According to r2SCAN meta-GGA, an O atom (bonded to 1 In and 2 Ga; 3.00 Å from the defect) at an O vacancy with one H 2.9 Å away (charge -1; as H on metal; the missing O was bonded to 1 Ga and 2 Zn; the metals nearest to the vacant site are Ga at 1.5 Å, Zn at 1.7 Å, Zn at 1.8 Å, Zn at 2.7 Å and Ga at 3.3 Å) in amorphous In-Ga-Zn oxide (In:Ga:Zn = 1:3:6) (remark: not checked against measurements; a learned potential made the glass; metals trap two of the electrons, and in HSE06 such forms are almost never as stable as charge +1; without the cell's charged background, about 0.2 eV higher per unit of positive charge; with the core hole its sign may differ) has an initial-state O 1s binding-energy shift (relative to its element's mean in the defect-free film) of 0.25 eV and an initial-state O 1s binding-energy shift (relative to the same atom without the defect) of -0.30 eV. At the r2SCAN+rVV10 level, a single silicon atom on an unsupported h-BN monolayer missing one boron atom (in the landing configuration) shows a harmonic wavenumber of the guest with the sheet held still (highest mode) of 613 cm-1, a harmonic wavenumber of the guest with the sheet held still (2nd highest mode) of 612 cm-1 and a harmonic wavenumber of the guest with the sheet held still (3rd highest mode) of 446 cm-1. At the r2SCAN ΔSCF level, an O atom (neighbours Ga at 1.86 Å (which has 5 O), Ga at 1.87 Å (5 O), In at 2.18 Å (5 O); 3.97 Å from the defect) at interstitial H (charge -1; as H on metal; nearest metals In at 1.8 Å, In at 1.9 Å, Ga at 2.8 Å, In at 3.1 Å and In at 3.4 Å) in amorphous In-Ga-O with In:Ga = 3:1 (remark: not checked against measurements; a learned potential made the glass; usually not the lowest form at this charge; without the cell's charged background, about 0.2 eV higher per unit of positive charge) shows a core-level O 1s binding-energy shift (relative to its element's mean in the defect-free film) of 0.25 eV. At the HSE06 on r2SCAN geometries level, a Zn atom (bonded to 4 O; 3.00 Å from the defect) at interstitial H (charge +1; as a hydroxyl; nearest metals Zn at 2.4 Å, Zn at 2.5 Å, Zn at 2.6 Å, In at 2.7 Å and Zn at 3.0 Å) in amorphous In-Zn-O with In:Zn = 1:2 (remark: such values missed their lab check; a learned potential made the glass) shows a quadrupole coupling C_Q of ⁶⁷Zn of 24.8 MHz. According to r2SCAN+rVV10, an As dangling bond (back-bonded to two Ga and one In) near the Al$_{2}$O$_{3}$/In$_{0.5}$Ga$_{0.5}$As(110) interface (1.0 Å into the In0.5Ga0.5As from interface 1, the upper (110) face of In0.5Ga0.5As against Al2O3, total charge 0, reaction: among the atoms of As• + HCl, a step that breaks As-Ga, Al-O, Al-O, Al-O, Al-Cl and O-H and forms As-Cl, Ga-O, Al-O, Al-H, O-Al, Al-O and Al-H) (remark: one path at one site in one model; a more direct path may be much lower; may include a change elsewhere in the stack; the reactants have a lower arrangement; not checked against measurements) has a forward barrier of 2.10 eV. According to r2SCAN+rVV10, a Mo atom (bonded to 5 Cl, and to O of the surface) of intact adsorbed MoCl5 on α-cristobalite SiO$_{2}$(101) surface with 2.4 OSi(CH3)3 and 2.4 OH groups per nm² (0.61 nm⁻² coverage) (remark: one of several forms of this termination) has a shortest bond length Mo-Cl of 2.24 Å, a longest bond length Mo-Cl of 2.35 Å, a bond length Mo-O (to the surface) of 2.30 Å and a height above the adsorbate-free surface's top heavy atom of -1.3 Å. According to r2SCAN meta-GGA, a Ga atom (bonded to 5 O; 3.02 Å from the defect) at an O vacancy holding two H (charge 0; as two H on metals; the missing O was bonded to 1 In and 2 Ga; nearest metals Ga at 1.9 Å, Ga at 2.0 Å, In at 2.5 Å, In at 3.1 Å and In at 3.3 Å) in amorphous In-Ga-O with In:Ga = 2:1 (remark: not checked against measurements; a learned potential made the glass; with the core hole its sign may differ) has an initial-state Ga 1s binding-energy shift (relative to its element's mean in the defect-free film) of 0.09 eV and an initial-state Ga 1s binding-energy shift (relative to the same atom without the defect) of 0.06 eV. At the HSE06-D3(BJ)//r2SCAN+rVV10 level, the etch step (*Ge)(*GeH)2GeH + Br(g) → (*Ge)(*GeH)2Ge• + HBr(g) (Br• taking H) on slab of Ge(110) whose top-layer atoms are each capped with one H (1.36 nm² surface cell) (remark: not checked against measurements; other bonds change too) shows a desorption energy of the gaseous product of 0.34 eV. At the DD-PBE0 on HSE06 geometries level, the complex formed by Hf-site Sr and Hf-site Sc in HfZrO$_{4}$ (Pc, #7) (polar orthorhombic phase, Hf and Zr in alternate (001) planes, charge 0, spin 1/2, about C1 symmetry, nucleus: Sc with 7 O at 2.02 to 2.27 Å, part of the defect, 3.75 Å from the atom with the most spin) (remark: transition-metal guests' couplings missed their lab check; a lower, rearranged state exists) shows an isotropic ⁴⁵Sc hyperfine coupling a of -0.03 MHz and an axial ⁴⁵Sc hyperfine coupling b (A∥ = a + 2b) of 0.26 MHz. At the HSE06 on r2SCAN geometries level, an In atom (bonded to 5 O; 3.10 Å from the defect) at interstitial H (charge +1; as a hydroxyl; nearest metals Ga at 2.5 Å, In at 2.6 Å, In at 2.8 Å, In at 2.8 Å and In at 3.1 Å) in a-InGaZnO (In:Ga:Zn = 2:3:1) (remark: such values missed their lab check, which had only other elements; a learned potential made the glass) shows a quadrupole coupling C_Q of ¹¹⁵In of -206 MHz. According to RPBE + harmonic transition-state theory on rescaled rev-vdW-DF2 geometries and vibrations, inward hopping of F at the W (100) facet (1.2 F atoms/nm², from the lowest-energy site within 2.15 Å below the surface to the lowest-energy site at a depth of 2.15–4.3 Å) (remark: not checked against measurements) has a log10 of the rate constant in s⁻¹ (200 °C) of 3.0, a log10 of the rate constant in s⁻¹ (300 °C) of 4.6 and a log10 of the rate constant in s⁻¹ (400 °C) of 5.6. According to HSE06 hybrid DFT, a Ge vacancy near the SiO$_{2}$/relaxed Si$_{0.25}$Ge$_{0.75}$(001) interface (2.1 angstroms inside the Si$_{0.25}$Ge$_{0.75}$ from interface 2, at a site with 2 Ge and 2 Si bonds) (remark: one site in one model; shallow levels aren't counted; the carrier is trapped on other atoms nearby) has a stable charge with the Fermi level at the VBM of Si0.25Ge0.75 of 0.00 e and a stable charge with the Fermi level at the CBM of Si0.25Ge0.75 of -2 e. According to r2SCAN on HSE06 geometries, the complex formed by a P vacancy and Ga-site Zn in GaP (charge +1, spin 1/2, about C3v symmetry, nucleus: Ga with 4 P at 2.36 to 2.39 Å, 3.7 Å from the atom with the most spin, mean of 3 alike) (remark: this charge is never the stable one) has a net spin on the atom (in its Voronoi cell) of 0.008 electrons. At the rev-vdW-DF2 level, the reaction WOCl4* → WOCl3* + Cl* on Si-terminated tetragonal WSi2(112) precovered with 14.5 Si per nm² (1.24 nm² cell) (remark: the surface itself rearranges; the layer rearranges into a lower form than its reference; the search may have missed a lower arrangement of the layer; the barrier may be too low, as DFT didn't follow the whole path) shows a W-Cl distance in the transition state (breaking bond) of 3.10 Å, a magnitude of the transition state's imaginary frequency (rigid slab) of 35 cm-1, a net Bader charge on the adsorbate in the transition state of -2.03 e and a zero-point correction to the forward barrier of -0.01 eV. According to r2SCAN meta-GGA, a V_O–F complex near the SiO$_{2}$/polar Al$_{0.25}$Ga$_{0.75}$N interface (1.0 Å on the a-SiO$_{2}$ side of interface 1, Al$_{0.25}$Ga$_{0.75}$N(0001) metal face) (remark: one site in one model; the same calculation in HSE06 missed its lab check) has a transition level above valence band of Al0.25Ga0.75N (+1/-1) of 2.90 eV. At the r2SCAN meta-GGA level, GaP (F-43m) with S on 1.56% of the P sites (3.9×10²⁰ cm⁻³) (periodic array of neutral dopants, at the undoped r2SCAN lattice, no spin-orbit coupling) (remark: not checked against measurements; the sampled k-points may miss some valleys) shows a Fermi level above the conduction band edge (undoped host with as many electrons in jellium) of 0.141 eV.